First-principles data

SrCa2Cu (P4mm) by r2SCAN meta-GGA -> density of states within about 0.2 eV of the Fermi level 0.904 states/eV per atom, mean Fermi velocity 3.582 10⁵ m/s, Drude plasma energy (mean over directions) 3.615 eV, Drude plasma energy (in the basal plane) 3.457 eV, Drude plasma energy (along c) 3.912 eV, resistivity times mean free path, ρλ (mean over directions) 19.49 10⁻¹⁶ Ω m²
intermetallic Ca2Pd3 (Immm, no. 71) by r2SCAN meta-GGA -> phonon-limited resistivity at 300 K 10.8 μΩ cm
CaCu2Si2N (I4/mmm, no. 139) by DFT-LDA -> calculated band gap 0.00 eV
Li2ZrCl6 (R-3) by r2SCAN+D3(BJ) -> lowest optical phonon at the zone centre (negative if imaginary) 95.08 cm⁻¹